Computed values

r2SCAN+rVV10 run on am-Ta₂O₅ with a surface OH concentration of 4.7 per nm², N atom (in C12H29N3Ta; bonded to 2 C and Ta; one of 2 alike) of the adsorbed product of the step O-H* + Ta(NtBu)(NEt2)3 → O-Ta(NtBu)(NEt2)2* + HNEt2, adsorbate coverage of 0.79 per nm² (remark: one small patch, and a learned potential made the glass; the surface is metastable, as it has a lower form; the product may have lower forms) finished: shortest bond length N-C = 1.46 Å, longest bond length N-C = 1.47 Å, bond length N-Ta = 2.01 Å, height above the adsorbate-free surface's top heavy atom = 1.1 Å
r2SCAN+rVV10 run on α-cristobalite SiO2(101) with 4.9 single silanols per nm², N atom (bonded to 2 C and Mg; accepting an H bond from O; one of 4 alike) of intact adsorbed bis(N,N'-diisopropylacetamidinato)magnesium, coverage 0.61 per nm² (remark: at best metastable, as a reacted form is lower) finished: shortest bond length N-C = 1.36 Å, longest bond length N-C = 1.47 Å, bond length N-Mg = 2.16 Å, hydrogen-bond length from H to its acceptor (accepted from O) = 1.61 Å, height above the adsorbate-free surface's top heavy atom = 2.1 Å
r2SCAN+rVV10 run on surface-hydroxylated m-ZrO₂(1̄11) (4.5 OH_br/nm²), N atom (in C6H17HfN2O; bonded to 2 C and Hf) of the adsorbed product of the step O-Hf(NEtMe)3* + H2O → O-Hf(NEtMe)2(OH)* + HNEtMe (earlier: Hf(NEtMe)4 binds at O-H and loses NEtMe as HNEtMe), adsorbate coverage of 0.75 per nm² (remark: the product may have lower forms) finished: shortest bond length N-C = 1.45 Å, longest bond length N-C = 1.46 Å, bond length N-Hf = 2.06 Å, height above the adsorbate-free surface's top heavy atom = 3.1 Å